Simulation summary

With r²SCAN+D3(BJ), we obtain for C4H12CuN2O4 (P21/c, no. 14) (at 1 GPa) (remark: doubtful: two programs disagree under rVV10) an orientationally averaged effective hole mass (harmonic average) of 4.813 m_e.